Computed values

Q: What does r²SCAN+U give for Ac2NiCoO6 in R-3?
A: The electron DOS effective mass is 1.1 m0, the N_c at room temperature is 3.1e+19 cm^-3, the energy difference from the first conduction band to the next with the same spin is 1.98 eV, the opposite-spin CB edge relative to the overall CB minimum is 1.45 eV, the m_h is 0.51 m0 and the m*_DOS,h is 3.0 m0.

Task: estimate the r²SCAN+rVV10 result for rhombohedral Na2LiAcBr6 in No. 146.
Answer: energy offset between the first and second valence bands 0.01 eV